Computed values

Task: estimate the DFT (r2SCAN) result for Au-197 Moessbauer spectrometry of AuCaSrBa₂ in P4/mmm, no. 123.
Answer: quadrupole splitting (Au) -1.39 mm/s, field gradient Vzz (Au) -13.1 ×10²¹ V/m² and field gradient's asymmetry (Au) 0.00